Calculated properties

formula; symmetry; case; functional; remark; result; experimental value
Li7Mn9Rh7O32; P1; -; r²SCAN+U; -; calculated band gap after complete Li removal 0.00 eV; -
DyV2O4; Fddd; -; r²SCAN+U; -; volume per atom 11.2 Å^3/atom; -
CuMgOF2; P1; -; r²SCAN; -; volume per atom 10.6 Å^3/atom; -
Ca4V3O7; R-3m; -; r²SCAN+U; -; magnetization M 0.00 Bohr magnetons per atom; -
SrGdMnGaO6; P21; (100) surface; r²SCAN+U; -; surface energy σ 1.46 J m⁻²; -
Zr2C; P-3m1; -; r²SCAN; -; "density 6.18 g/cm^3; cohesive energy E_c 7.03 eV atom⁻¹; DOS at the Fermi level 0.495 per eV per atom"; -
GaMoSbSe5; P21/c; -; r²SCAN+rVV10; -; "density 5.65 g/cm^3; energy relative to competing phases 34 meV/atom; cohesive energy E_c 3.72 eV atom⁻¹"; -
marcasite LiO2; Pnnm; -; HSE; -; "calculated minimum direct energy gap 2.41 eV; density 2.29 g/cm^3; energy relative to competing phases 64 meV/atom"; -
beta-TeO3; -; (10-10) surface plane; r²SCAN; -; surface energy σ 1.43 J m⁻²; -
Li2V3O5; C2/m; -; r²SCAN+U; -; volume per atom 9.0 Å^3/atom; -
V2CoH6; I4/mmm; -; r²SCAN; -; formation energy per atom -0.14 eV atom⁻¹; -
Zn2Ti2O5; Pmn21; -; r²SCAN+U; -; magnetization M 0.00 Bohr magnetons per atom; -
MgTe; R3m; -; r²SCAN+rVV10; -; "shear modulus G 14 GPa; Young's modulus 37 GPa"; -
MnGe; P63/mmc; (11-24) surface plane; r²SCAN; -; WF 4.42 eV; -
CdSeO4; Cmcm; -; r²SCAN+rVV10; -; formation energy per atom -1.03 eV atom⁻¹; CdSeO4 (phase not stated): formation enthalpy -151.3 kcal/mol (298 K)
Be2GeON2; Cc; -; r²SCAN; -; "density 4.38 g/cm^3; energy relative to competing phases 130 meV/atom; cohesive energy E_c 5.35 eV atom⁻¹"; -
Cs4AuInSn3; Cc; -; r²SCAN; -; volume per atom 43.6 Å^3/atom; -
Co3Ni3C; P-3m1; -; GGA-PBEsol; -; volume per atom 9.9 Å^3/atom; -
FeIn2O4(OH); P3m1; -; r²SCAN+rVV10; -; "maximum local moment m_max 3.68 μB; saturation magnetisation μ_0M_s 0.00 T; energy gain of the FM state over the most stable alternative spin configuration -277 meV per magnetic atom"; -
CrRuSbO7; P2/c; -; r²SCAN+U+rVV10; the magnetic order is undecided; magnetization M 0.20 Bohr magnetons per atom; -
V8WGe; R-3m; (11-20) surface plane; r²SCAN; -; WF 4.63 eV; -
V2FeIr; Pmmm; -; r²SCAN; the magnetic order is undecided; "maximum local moment m_max 2.93 μB; saturation magnetisation μ_0M_s 0.62 T; modulus of the electron spin polarization P(E_F) 3 %; energy gain of the FM state over the most stable alternative spin configuration 0.0 meV per magnetic atom"; -
MnFe6; P-6m2; (20-21) surface plane; r²SCAN; -; surface energy σ 2.03 J m⁻²; -
Ru2Cu4Si; Ama2; -; r²SCAN; -; "density 9.52 g/cm^3; energy relative to competing phases 70 meV/atom; cohesive energy E_c 4.81 eV atom⁻¹; DOS at the Fermi level 0.41 per eV per atom"; -